DFT results

At the TASK on r2SCAN+rVV10 geometries level, 2H-MoTe2 (P63/mmc) with a substitutional Sb_Te density of 2.6×10²⁰ cm⁻³ (1% of the Te sublattice) (bulk layered material, ordered neutral dopants, lattice constants fixed at pristine r2SCAN+rVV10 values, SOC neglected) (remark: the same calculation in HSE06 missed its lab check) shows a calculated Eg(doped) − Eg(undoped), taken between host-like band edges of -0.027 eV.
According to HSE06 on r2SCAN geometries, BP (F-43m) with Be on 1.56% of the B sites (6.7×10²⁰ cm⁻³) (periodic array of neutral dopants, at the undoped r2SCAN lattice, no spin-orbit coupling) (remark: this method missed its lab check) has a calculated Eg(doped) − Eg(undoped), taken between host-like band edges of -0.091 eV.
According to LAK on r2SCAN geometries, C-doped AlSb (F-43m, 2.7×10²⁰ cm⁻³, 1.56% of Al sites substituted) (without spin-orbit coupling, r2SCAN+rVV10 cell size and shape kept as before doping, periodically spaced neutral dopants) (remark: not checked against measurements) has a calculated Eg(doped) − Eg(undoped), taken between host-like band edges of -0.011 eV.
According to r2SCAN meta-GGA, cubic SrTiO3 (Pm-3m) with Sb on 6.25% of the Ti sites (1.0×10²¹ cm⁻³) (periodic array of neutral dopants, at the undoped r2SCAN lattice, no spin-orbit coupling) (remark: the same calculation in HSE06 missed its lab check; forms that distort the whole host were lower) has a calculated Eg(doped) − Eg(undoped), taken between host-like band edges of 0.187 eV.
At the LAK on r2SCAN geometries level, 3C-SiC (F-43m) with Be on 3.12% of the Si sites (1.5×10²¹ cm⁻³) (periodic array of neutral dopants, at the undoped r2SCAN lattice, site symmetry 3m, no spin-orbit coupling) (remark: the same calculation in HSE06 missed its lab check; another form is close in energy, and other methods may prefer it) shows a calculated Eg(doped) − Eg(undoped), taken between host-like band edges of 0.033 eV.
At the LAK on r2SCAN geometries level, P-doped InAs (F-43m, 5.6×10²⁰ cm⁻³, 3.12% of As sites substituted) (without spin-orbit coupling, r2SCAN+rVV10 cell size and shape kept as before doping, periodically spaced neutral dopants) (remark: the same calculation in HSE06 missed its lab check) shows a calculated Eg(doped) − Eg(undoped), taken between host-like band edges of 0.009 eV.
At the LAK on r2SCAN geometries level, InAs (F-43m) with Ga on 3.12% of the In sites (5.6×10²⁰ cm⁻³) (periodic array of neutral dopants, at the undoped r2SCAN+rVV10 lattice, no spin-orbit coupling) (remark: the same calculation in HSE06 missed its lab check) shows a calculated Eg(doped) − Eg(undoped), taken between host-like band edges of -0.031 eV.
At the TASK on r2SCAN geometries level, N-doped InP (F-43m, 6.1×10²⁰ cm⁻³, 3.12% of P sites substituted) (without spin-orbit coupling, r2SCAN+rVV10 cell size and shape kept as before doping, periodically spaced neutral dopants) (remark: the same calculation in HSE06 missed its lab check) shows a calculated Eg(doped) − Eg(undoped), taken between host-like band edges of -0.496 eV.
At the HSE06 on r2SCAN geometries level, As-doped InSb (F-43m, 4.5×10²⁰ cm⁻³, 3.12% of Sb sites substituted) (without spin-orbit coupling, r2SCAN+rVV10 cell size and shape kept as before doping, periodically spaced neutral dopants) (remark: this method missed its lab check) shows a calculated Eg(doped) − Eg(undoped), taken between host-like band edges of -0.069 eV.
According to r2SCAN meta-GGA, bulk ZnSe (F-43m) in which I substitutes for 6.25% of the Se (N_I = 1.4×10²¹ cm⁻³) (non-SOC calculation, ordered array of neutral impurities, host at its undoped r2SCAN lattice constants) (remark: the same calculation in HSE06 missed its lab check) has a calculated Eg(doped) − Eg(undoped), taken between host-like band edges of 0.047 eV.
According to TASK on r2SCAN geometries, antimony-doped Si3Ge (P-4m2) containing 1.9×10²⁰ cm⁻³ of substitutional Sb_Ge (1.56% of that sublattice) (non-SOC calculation, ordered alloy host at its undoped r2SCAN lattice constants, periodic neutral impurity array) (remark: the same calculation in HSE06 missed its lab check) has a calculated Eg(doped) − Eg(undoped), taken between host-like band edges of -0.041 eV.
According to HSE06 on r2SCAN geometries, Zn2SnO4 (P4122) with Ta on 25% of the Sn sites (3.1×10²¹ cm⁻³) (periodic array of neutral dopants, at the undoped r2SCAN lattice, no spin-orbit coupling) (remark: this method missed its lab check) has a calculated Eg(doped) − Eg(undoped), taken between host-like band edges of 0.038 eV.
According to TASK on r2SCAN geometries, InP (F-43m) with Hg on 6.25% of the In sites (1.2×10²¹ cm⁻³) (periodic array of neutral dopants, at the undoped r2SCAN+rVV10 lattice, no spin-orbit coupling) (remark: the same calculation in HSE06 missed its lab check) has a calculated Eg(doped) − Eg(undoped), taken between host-like band edges of -0.151 eV.
According to HSE06 on r2SCAN geometries, BAs (F-43m) with Te on 1.56% of the As sites (5.7×10²⁰ cm⁻³) (periodic array of neutral dopants, at the undoped r2SCAN lattice, no spin-orbit coupling) (remark: this method missed its lab check) has a calculated Eg(doped) − Eg(undoped), taken between host-like band edges of -0.045 eV.
According to HSE06 on r2SCAN geometries, Al-doped ZnTe (F-43m, 5.6×10²⁰ cm⁻³, 3.12% of Zn sites substituted) (without spin-orbit coupling, r2SCAN+rVV10 cell size and shape kept as before doping, periodically spaced neutral dopants) (remark: this method missed its lab check) has a calculated Eg(doped) − Eg(undoped), taken between host-like band edges of -0.046 eV.
At the LAK on r2SCAN geometries level, α-Ga2O3 (R-3c) with W at 3.12% of the Ga positions and a dopant density of 1.3 × 10²¹ /cm³ (periodic array of neutral dopants, undoped r2SCAN lattice, site symmetry 3, no SOC) (remark: not checked against measurements; other states lie between the host-like edges) shows a calculated Eg(doped) − Eg(undoped), taken between host-like band edges of 0.121 eV.
At the LAK on r2SCAN geometries level, InAlP2 (P-4m2) with C on 6.25% of the P sites (1.4×10²¹ cm⁻³) (ordered alloy, periodic array of neutral dopants, at the undoped r2SCAN lattice, no spin-orbit coupling) (remark: the same calculation in HSE06 missed its lab check) shows a calculated Eg(doped) − Eg(undoped), taken between host-like band edges of -0.018 eV.
At the LAK on r2SCAN geometries level, Zn2SnO4 (P4122) with Ti replacing 25% of the Sn atoms, i.e. 3.1×10²¹ Ti atoms per cm³ (non-SOC calculation, ordered array of neutral impurities, host at its undoped r2SCAN lattice constants) (remark: the same calculation in HSE06 missed its lab check) shows a calculated Eg(doped) − Eg(undoped), taken between host-like band edges of 0.317 eV.
According to r2SCAN meta-GGA, N-doped CdTe (F-43m, 2.3×10²⁰ cm⁻³, 1.56% of Te sites substituted) (without spin-orbit coupling, r2SCAN+rVV10 cell size and shape kept as before doping, periodically spaced neutral dopants) (remark: the same calculation in HSE06 missed its lab check) has a calculated Eg(doped) − Eg(undoped), taken between host-like band edges of -0.124 eV.
At the LAK on r2SCAN+rVV10 geometries level, 2H-WSe2 (P63/mmc) with a substitutional P_Se density of 3.2×10²⁰ cm⁻³ (1% of the Se sublattice) (bulk layered material, ordered neutral dopants, lattice constants fixed at pristine r2SCAN+rVV10 values, SOC neglected) (remark: the same calculation in HSE06 missed its lab check) shows a calculated Eg(doped) − Eg(undoped), taken between host-like band edges of -0.050 eV.
According to LAK on r2SCAN geometries, Ca-doped InP (F-43m, 6.1×10²⁰ cm⁻³, 3.12% of In sites substituted) (without spin-orbit coupling, r2SCAN+rVV10 cell size and shape kept as before doping, periodically spaced neutral dopants) (remark: the same calculation in HSE06 missed its lab check) has a calculated Eg(doped) − Eg(undoped), taken between host-like band edges of 0.048 eV.
At the r2SCAN meta-GGA level, Nb_Mg-doped MgZnO2 (Pmc21) at 12.5% site fraction, 2.6×10²¹ Nb/cm³ (non-SOC calculation, ordered alloy host at its undoped r2SCAN lattice constants, periodic neutral impurity array) (remark: the same calculation in HSE06 missed its lab check) shows a calculated Eg(doped) − Eg(undoped), taken between host-like band edges of 0.019 eV.
At the TASK on r2SCAN geometries level, F-doped MgZnO2 (Pmc2₁) with 1.56% of the O sites replaced by F (6.6×10²⁰ cm⁻³) (ordered alloy, periodic array of neutral dopants, site beside 2 Mg and 2 Zn, at the undoped r2SCAN lattice, site symmetry m, no spin-orbit coupling) (remark: the same calculation in HSE06 missed its lab check; another form is close in energy, and other methods may prefer it) shows a calculated Eg(doped) − Eg(undoped), taken between host-like band edges of -0.093 eV.
According to r2SCAN on r2SCAN+rVV10 geometries, 2H-WS2 (space group P63/mmc) doped with 2.3×10²¹ cm⁻³ fluorine occupying 6.25% of the sulfur sites (bulk van der Waals crystal, ordered neutral dopants, lattice fixed at undoped-host r2SCAN+rVV10 values, m (Cs) site, without spin-orbit coupling) (remark: not checked against measurements; another form is close in energy, and other methods may prefer it; other states lie between the host-like edges) has a calculated Eg(doped) − Eg(undoped), taken between host-like band edges of 0.018 eV.
At the TASK on r2SCAN geometries level, Mg-doped GaP (F-43m, 3.9×10²⁰ cm⁻³, 1.56% of Ga sites substituted) (non-SOC calculation, ordered array of neutral impurities, host at its undoped r2SCAN lattice constants) (remark: the same calculation in HSE06 missed its lab check) shows a calculated Eg(doped) − Eg(undoped), taken between host-like band edges of -0.018 eV.
According to LAK on r2SCAN geometries, the R3m phase of InGaZnO4 with germanium impurities occupying 4% of the indium lattice sites (4.9×10²⁰ per cm³) (Ga and Zn on separate crystal planes, periodically arranged neutral dopants, cell fixed to the undoped r2SCAN one, spin-orbit interaction omitted) (remark: the same calculation in HSE06 missed its lab check) has a calculated Eg(doped) − Eg(undoped), taken between host-like band edges of -0.065 eV.
At the HSE06 on r2SCAN geometries level, Sn-doped InAs (F-43m, 5.6×10²⁰ cm⁻³, 3.12% of As sites substituted) (without spin-orbit coupling, r2SCAN+rVV10 cell size and shape kept as before doping, periodically spaced neutral dopants) (remark: this method missed its lab check) shows a calculated Eg(doped) − Eg(undoped), taken between host-like band edges of -0.120 eV.
At the HSE06 on r2SCAN geometries level, InGaZnO4 (R3m) with Ce on 11.1% of the Zn sites (1.4×10²¹ cm⁻³) (crystal with Ga and Zn in separate layers, periodic array of neutral dopants, at the undoped r2SCAN lattice, no spin-orbit coupling) (remark: this method missed its lab check) shows a calculated Eg(doped) − Eg(undoped), taken between host-like band edges of 0.066 eV.
At the LAK on r2SCAN geometries level, InAlP2 (P-4m2) with S on 3.12% of the P sites (6.8×10²⁰ cm⁻³) (ordered alloy, periodic array of neutral dopants, at the undoped r2SCAN lattice, no spin-orbit coupling) (remark: the same calculation in HSE06 missed its lab check) shows a calculated Eg(doped) − Eg(undoped), taken between host-like band edges of 0.012 eV.
According to HSE06 on r2SCAN geometries, Be-substituted GaAlAs2 (P-4m2, 12.5% of the Ga sublattice, dopant concentration 1.4×10²¹ cm⁻³) (non-SOC calculation, ordered alloy host at its undoped r2SCAN lattice constants, periodic neutral impurity array) (remark: this method missed its lab check) has a calculated Eg(doped) − Eg(undoped), taken between host-like band edges of 0.045 eV.